Calculated properties

rev-vdW-DF2 gives H2S on clean Ti(0001) (coverage 0.84 per nm², intact) (remark: the program warned about an electronic state; at best metastable, as a reacted form is lower in r2SCAN+rVV10) a shortest bond from adsorbate S to surface Ti of 2.48 Å. scalar-relativistic LDA gives a free pair of neutral sulfur and germanium atoms (lowest electronic state found, relative to the separate atoms) (remark: not checked against measurements) an interaction energy (0.5 Å apart) of 1004.2 eV, an interaction energy (0.6 Å apart) of 554.6 eV, an interaction energy (0.7 Å apart) of 312.9 eV, an interaction energy (0.8 Å apart) of 187.4 eV, an interaction energy (0.9 Å apart) of 117.7 eV and an interaction energy (1 Å apart) of 75.49 eV. PBEsol on r2SCAN+rVV10 geometries gives perovskite (SrTiO3)_4 containing 1 Ti-site Mg and 2 Sr-site La (lowest arrangement found, stress-free, space group P1, pseudocubic axes a ≤ b ≤ c) (remark: not checked against measurements) a mean Born effective charge of Sr along a of 2.55 e, a mean Born effective charge of Sr along b of 2.77 e, a mean Born effective charge of Sr along c of 2.59 e, a mean Born effective charge of La along a of 4.35 e, a mean Born effective charge of La along b of 3.81 e and a mean Born effective charge of La along c of 4.47 e. HSE06 ΔSCF on r2SCAN+rVV10 geometries gives a C atom (in C2H5Zn; bonded to 2 H, C and Zn, and to Si of the surface) of reacted ZnEt2 (split into C2H5Zn (on N and Si) and C2H5 (on Si)) on clean β-Si3N4(0001) surface (coverage 0.67 per nm²) (remark: its lab check passed, but had no case like this; the surface is metastable, as it has a lower form; other products may be lower) a core-level C 1s binding energy (from the vacuum level of the adsorbate-free surface, calibrated to one measured line) of 290.27 eV. RPBE ΔSCF on r2SCAN+rVV10 geometries gives a C atom (bonded to 2 H and 2 C; one of 2 alike) of gaseous 3-hexyne (isolated molecule) a core-level C 1s binding energy (from the vacuum level, calibrated to one measured line) of 291.19 eV and a core-level C 1s binding-energy shift (relative to C bonded to 4 H in gaseous CH4) of 0.35 eV. optB88-vdW//rev-vdW-DF2 predicts that the reaction Al(N(CH3)2)2(Cp)* → Al(N(CH3)2)2* + (Cp)* on Al-terminated Al3Ta(110) (remark: the same calculation in rev-vdW-DF2 missed its lab check; the barrier may be too low, as DFT didn't follow the whole path) has an activation barrier from the adsorbed reactant of 1.07 eV and an energy of the transition state relative to the gas-phase reactant of -2.01 eV. rev-vdW-DF2//r2SCAN+rVV10 predicts that the etch step *WOF + *F → WOF2(g) (the W is an adatom, and takes F from the terrace) on W(110) with 8.0 F per nm² on its terrace (1.13 nm² cell) (remark: not checked against measurements; a higher saddle may lie on the way; other bonds change too; the product is barely a minimum; the saddle may be that of another motion) has a reverse barrier (from the adsorbed products) of 0.00 eV. rev-vdW-DF2 gives the Mo(OH)Cl4 adsorbate on Mo(321) (remark: this method missed its lab check; some starts fell apart, so it may be short-lived) a formation energy (against Mo(s), HCl(g), H2O(g) and H2(g)) of -7.39 eV. a mean-field microkinetic model on rev-vdW-DF2 (worse than guessing on published processes) predicts that two-step thermal ALD of RhAl by exposure of Al/Rh-terminated RhAl(110) to the [Rh(acac)3] precursor and then the Al(C2H5)3 co-reactant (doses: 10 Pa for 2 s then 100 Pa for 10 s, with 5 s purges, acac: acetylacetonate) (remark: this model missed its lab check; the model has no sink for the precursor's carbon, so any that stays limits growth; no growth of RhAl, with solid Al2O3 favoured; that may be false, as this functional puts deposition too far uphill; the co-reactant alone keeps depositing its own metal; not yet steady) has a net Al growth per cycle (400 °C) of 0.091 atoms/nm² and a net Rh growth per cycle (400 °C) of 0.00 atoms/nm². RPBE on r2SCAN geometries predicts that W migration by the vacancy mechanism in TiC (Fm-3m) (on Ti's site, paired with a vacancy of Ti, rich limits set by the pure elements or spontaneous vacancies, ignoring other compounds) (remark: the same calculation in r2SCAN missed its lab check; a lower, disordered structure isn't counted; a lower path may be missing; diffusion in real samples may be far faster) has an activation energy of diffusion with equilibrium vacancies (Ti-rich) of 9.53 eV and an activation energy of diffusion with equilibrium vacancies (C-rich) of 9.03 eV. scalar-relativistic Hartree-Fock predicts that an isolated pair of neutral Fe and I atoms (lowest electronic state found, relative to the separate atoms) (remark: not checked against measurements) has an interaction energy (2.2 Å apart) of -0.919 eV. r2SCAN predicts that N_O in amorphous In-Zn oxide (In:Zn = 1:2) (charge -1, as a nitride ion, with N bonded to In at 2.08 Å, In at 2.10 Å, In at 2.19 Å, In at 2.20 Å) (remark: a learned potential made the glass) has a highest harmonic wavenumber of the defect's atoms, with the host held of 641 cm-1 and a Bader charge of that N of -1.52 e.